- LiHfCo2H6 (space group Fm-3m): DFT (r2SCAN) magnetic moment 0.00 μB per atom